First-principles data

When a (0001)-oriented surface of Ti6Al2Sn2N3 in R-3m is calculated with DFT (r2SCAN), the surface energy is 0.25 J/m².
We ran DFT (r2SCAN) on the (100) surface of Co2Ge3Te in P21/c and found that its surface energy is 0.55 J/m².
We ran DFT (r2SCAN) on a (10-1)-oriented surface of Hf2Ta4Os2Rh5Sb5Te2 in C2 and found that its surface energy is 1.61 J/m².
When the (001) surface of BaIr2GaAl in P4/nmm is calculated with r2SCAN+rVV10, the surface energy is 0.26 J/m².
We ran r2SCAN+rVV10 on a (0001)-oriented surface of CsNdSe2 in P63/mmc and found that its surface energy is 0.50 J/m².
When a (001)-oriented surface of Pt5Si4 in P21/m is calculated with DFT-LDA, the surface energy is 1.69 J/m².
We ran DFT (r2SCAN) on the (10-11) surface of SrZn2P2 in P-3m1 and found that its surface energy is 0.48 J/m².
When the (001) surface of MgFe2O4 in P2/c is calculated with DFT (r2SCAN) (remark: may be polar), the surface energy is 1.49 J/m².
We ran DFT (r2SCAN) on the (001) surface of LaNiIr in Imma (no spin) and found that its surface energy is 1.41 J/m².
We ran r2SCAN+rVV10 on a (11-23)-oriented surface of ordered CdTe0.75S0.25 in R3m and found that its surface energy is 0.45 J/m².
We ran DFT (r2SCAN) on the (010) surface of Pd3Au3Zn2Al4 in Immm and found that its surface energy is 1.03 J/m².
We ran r2SCAN+rVV10 on a (013)-oriented surface of Pt2Cu in Pnma and found that its surface energy is 2.10 J/m².